Calculated properties

| Formula | Case | Functional | Remark | Quadrupole coupling C_Q of ¹⁷O [MHz] | Field-gradient asymmetry η |
|---|---|---|---|---|---|
| amorphous InGaZnO4 of low density (5.53 g/cm³) | O atom (bonded to 4 In; 3.26 Å from the defect) at an O vacancy (charge 0; the missing O was bonded to 4 In; nearest metals In at 2.0 Å, In at 2.1 Å, In at 2.5 Å, In at 2.5 Å and Ga at 3.5 Å) | r2SCAN | such values missed their lab check; a learned potential made the glass | -2.79 | 0.88 |